CuAu-ordered Ga2AsSb (space group #115), biaxially strained by +2.4% in the (001) plane by GGA-PBEsol => calculated E_LUMO − E_HOMO 0.000 eV
Si4C3Ge (space group #121) by GGA-PBE => calculated E_LUMO − E_HOMO 0.105 eV
In3GaTe2Se2 (space group #156) by PBE+D4 => calculated E_LUMO − E_HOMO 0.099 eV
Cs2CoNiCl6 (space group P-3m1), neutral Cl vacancy, 30-atom cell by HSE => calculated E_LUMO − E_HOMO 1.309 eV, net spin magnetization integrated over the cell 14 Bohr magnetons, largest atomic spin magnetic moment 2.682 Bohr magnetons
InSb by HSEsol (remark: doubtful: the run may have ended in a false, metastable or unconverged electronic or spin state) => calculated E_LUMO − E_HOMO 0.197 eV
Ga4Se3S (space group #156), neutral V_S center, 32 atoms/cell by r²SCAN+D3(BJ) => calculated E_LUMO − E_HOMO 0.440 eV
Ge7Si5 (space group #156), P_Si center (site 5 of 5), x_P = 5% by HSE => calculated E_LUMO − E_HOMO 0.000 eV
α-CuInSe2, Hg_In center, substitution level 1/8 by GGA-PBEsol => calculated E_LUMO − E_HOMO 0.000 eV
ReAg2Cl6 (space group #148), neutral V_Re center, 36 atoms/cell by GGA-PBEsol (remark: not the ground state) => calculated E_LUMO − E_HOMO 0.000 eV
CdI2-type SnSe2 by PBEsol+D3 => calculated E_LUMO − E_HOMO 0.194 eV
TiZrS4 (space group #156), neutral V_S center (site 3 of 4), 24 atoms/cell by DFT-LDA (remark: doubtful: the moment doesn't fit the electron count, so bands are partly filled on this k-mesh) => calculated E_LUMO − E_HOMO 0.000 eV
BiFeO2S (space group #99), neutral F_i center, 30 atoms/cell by HSE => calculated E_LUMO − E_HOMO 0.989 eV, net spin magnetization integrated over the cell 1 Bohr magnetons, largest atomic spin magnetic moment 3.862 Bohr magnetons
GaAl2Sb2As (space group #156), Se_Sb center (next to 1 Al and 3 Ga), substitution level 1/8 by GGA-PBE => calculated E_LUMO − E_HOMO 0.000 eV
WMoS2Se2 (space group #6), N_S center (site 3 of 4), x_N = 25% by PBE+D3(BJ) => calculated E_LUMO − E_HOMO 0.000 eV
KMgP (space group #67), neutral H_i center, biaxial ε_∥ = -4.5%, (110) plane in the ordered lattice's basis, cell size 24 atoms by GGA-PBEsol => calculated E_LUMO − E_HOMO 0.095 eV
CuAu-ordered Ga2PAs, neutral P_Ga center, (001)-oriented, in-plane biaxial strain of +1%, supercell size 32 atoms by GGA-PBE => calculated E_LUMO − E_HOMO 0.158 eV